{"formula": "Si diffusion along the Σ5 (001) twist grain boundary in bcc Mo", "xc": "PBEsol", "remark": "the same calculation in r2SCAN missed its lab check", "relative energy of substitutional Si, referenced to the most stable Si state there [eV]": 0.00, "relative stability of the Si_Mo–V_Mo pair (energy above the most stable Si state there) [eV]": 1.45, "relative energy of the Si interstitial or interstitialcy, referenced to the most stable Si state there [eV]": 1.15}
{"formula": "wurtzite-phase Al0.67Sc0.33N(0001) layer between two aluminum (111) contacts held at the same potential", "case": "8 cation planes thick, ordered alloy with zigzag chains of the rarer cation, fcc Al strained to fit the film, abrupt single-domain model, polarized from bottom to top, with one N vacancy in the layer of cation plane 5 from the bottom, one per 55 Å², neutral cell, planes counted from the interface that the polarization points away from", "xc": "r²SCAN+rVV10", "remark": "not checked against measurements; an electrode reconstructed", "DOS at the Fermi level in cation layer 7 [per eV per cation]": 0.0089, "DOS at the Fermi level in cation layer 8 [per eV per cation]": 0.060}
{"formula": "zinc blende Zn0.67Mg0.33O doped with Zr on 2.08% of cation sites, charge-compensated by cation vacancies on 2.08% of cation sites", "case": "stress-free, one quasi-random Zn30Mg16ZrO48 cell", "xc": "LDA", "remark": "not checked against measurements", "energy relative to the wurtzite phase [meV per formula unit]": 39.6}
{"formula": "HfAl2O5 in the amorphous state", "case": "reaction Hf-O + NH3 → Hf-NH2 + H-O of one molecule with one Hf-O bond, at one 2 Å bond picked as typical, with the attacked Hf bonded to 7 O, and the leaving O to 1 Al and 2 Hf at angles of 103° and 121° to the bond", "xc": "r²SCAN+rVV10", "remark": "barely checked against measurements; a learned potential made the glass; other bonds change too; probably about 0.2 eV too low, to judge by coupled cluster on molecules; the search is unsure in glasses with a metal; the attacked bond doesn't fully break", "saddle-point energy (isolated molecule + pristine glass taken as zero) [eV]": 2.40, "barrier height from the molecule's lowest-energy configuration adjacent to the bond [eV]": 1.76}
{"formula": "Q³ α-cristobalite SiO2(101) surface (4.9 SiOH nm⁻²)", "case": "band of the O-H stretch of OH bonded to Hf and Zr (one mode per cell) at the reacting site after the step Zr-O-H* + Hf(NMe2)4 → Zr-O-Hf(NMe2)3* + HNMe2 (earlier: ZrCl4 binds at O-H and loses Cl as HCl, then H2O replaces the grafted group's Cl with OH, releasing HCl (three times)), 1.6 nm² cell", "xc": "r²SCAN+rVV10", "remark": "not checked against measurements; the product may have lower forms", "IR intensity per cell from the dynamic dipole normal to the surface [km/mol]": 1.1}
{"formula": "surface reaction CH2C_ads → CHC_ads + H_ads on RuAl(110), Al/Ru termination", "xc": "optB88-vdW//rev-vdW-DF2", "remark": "the same calculation in rev-vdW-DF2 missed its lab check", "activation energy (Ea) relative to the adsorbed reactant state [eV]": 0.80}
{"formula": "silicon", "sg": "Fd-3m", "case": "interstitial gold atom at the Frank partial dislocation bounding an extrinsic stacking fault, Burgers vector 1/3⟨111⟩, line along ⟨110⟩, fault plane (111), core structure: 5/7 ring, with every atom fourfold, one defect per 15.4 Å of line", "xc": "r2SCAN", "Au nearest-neighbour distance at the dislocation core (q = +1) [Å]": 2.39, "Löwdin Q(Au), core site, charge state +1 [e]": 0.67, "core-centre distance of the minimum-energy site, charge +1 [Å]": 2.3, "excess Voronoi cell volume in the defect-free core at its preferred segregation site (charge state +1) [%]": 2.5}
{"formula": "TaSi2", "sg": "P6222", "case": "S trapped at a vacancy of Si, S next to 5 Ta and 7 Si", "xc": "r2SCAN", "remark": "not checked against measurements", "vacancy trapping energy of interstitial sulfur neglecting zero-point energy (positive when trapping is favorable) [eV]": 6.18, "ZPE-corrected binding energy of interstitial sulfur to the vacancy (positive for attraction) [eV]": 6.19}
{"formula": "magnesium oxide", "case": "B–Ga defect pair (B_Mg–Ga_Mg), charge 0, Cs symmetry, local vibrational mode: the 3rd highest of 3, mainly a stretch of Ga-B", "xc": "r2SCAN", "remark": "its lab check passed, but had no case like this; may lie within the host's longitudinal optical band", "harmonic wavenumber ν̃ [cm⁻¹]": 717, "harmonic wavenumber ν̃ after ¹¹B → ¹⁰B isotope substitution of the defect boron atom [cm⁻¹]": 724}
{"formula": "Si3N4 on polar-face Al0.25Ga0.75N", "case": "N atom (bonded to 2 Al at 1.76 to 1.83 Å and 1 Ga at 1.89 Å; 2.8 Å from the defect's centre; 1.2 Å into the Al0.25Ga0.75N from the interface at the N face (000-1) of Al0.25Ga0.75N) at an N vacancy (charge +3; 3.3 Å into the Al0.25Ga0.75N from the interface at the N face (000-1) of Al0.25Ga0.75N) in a stack", "xc": "HSE06", "remark": "one small model of the interface", "N IAO charge (ground state) [e]": -1.03}
{"formula": "TeO2 in the amorphous state", "case": "reaction Te-O + H2O → Te-OH + H-O of one molecule with one Te-O bond, lowest found in a search over such bonds", "xc": "rev-vdW-DF2 on r²SCAN+rVV10 geometries", "remark": "the same calculation in r2SCAN+rVV10 missed its lab check on reaction energies; a learned potential made the glass; the attacked bond doesn't fully break", "overall reaction energy from the free gas molecule and guest-free glass to the product (negative if downhill) [eV]": -0.47}
{"formula": "zinc-blende CdTe", "sg": "F-43m", "case": "Ag on Cd's site next to P on Te's site, charge +2, Cs symmetry, local vibrational mode: the 3rd highest of 4", "xc": "r2SCAN", "remark": "the structure may be metastable in r2SCAN", "kinetic energy distribution (KED) fraction for the P atom in the defect": 0.80, "fraction of the mode's kinetic energy on a Te atom 2.58 Å from the defect's P atom (larger fraction of 2 such atoms)": 0.09, "fraction of the mode's kinetic energy on a Te atom 2.58 Å from the defect's P atom (smaller fraction of 2 such atoms)": 0.09, "displacement angle θ relative to ⟨111⟩ (defect P) [deg]": 21}